Within r2SCAN, Ba2SrPbSe4 (P2/m) (+2.25% biaxial strain in the (001) plane, other dimensions held) is found to have a ⟨dNN⟩ of 3.236 Å, a minimum first-shell coordination distance d_min of Ba of 3.325 Å and a d_max from Ba to its first coordination shell of 3.330 Å.
Within r2SCAN, HfNi (Cmcm) (on the lattice of HfPd) is found to have a ⟨dNN⟩ of 2.735 Å and a mean Ni-site bond distance (CN = 9) of 2.782 Å.
ordered Nb0.5Ta0.5Mo2 (Cmmm, orthorhombic) (+1.5% shear, axes [100] and [001]) was studied in r2SCAN, where its ⟨dNN⟩ equals 2.746 Å, its minimum first-shell coordination distance d_min of Mo equals 2.722 Å and its d_max from Mo to its first coordination shell equals 2.793 Å.
Within r2SCAN, Hg2Mg4SeTe5 (P3m1, trigonal) (ε = +1.6% along [11-20], all other strain components zero) is found to have a ⟨dNN⟩ of 2.767 Å, a minimum first-shell coordination distance d_min of Te of 2.797 Å and a d_max from Te to its first coordination shell of 2.855 Å.
Within r2SCAN, Cu6SnW (P4/mmm, tetragonal) (cell parameters taken from WRh6Sn) is found to have a ⟨dNN⟩ of 2.680 Å and a mean Cu-site bond distance (CN = 12) of 2.743 Å.
Ga5PAs4 (Imm2) (on the lattice of In5PAs4) was studied in r2SCAN, where its ⟨dNN⟩ equals 2.604 Å and its mean Ga-site bond distance (CN = 4) equals 2.628 Å.
ordered MgS0.5Se0.5 (P-4m2, tetragonal) (ε = +2.4% along [001], all other strain components zero) was studied in r2SCAN, where its ⟨dNN⟩ equals 2.509 Å, its minimum first-shell coordination distance d_min of S equals 2.487 Å and its d_max from S to its first coordination shell equals 2.487 Å.
Al2GaP2Sb (I-4m2, tetragonal) (ε = -3.6% along [001], all other strain components zero) was studied in r2SCAN, where its ⟨dNN⟩ equals 2.408 Å, its minimum first-shell coordination distance d_min of Sb equals 2.573 Å and its d_max from Sb to its first coordination shell equals 2.573 Å.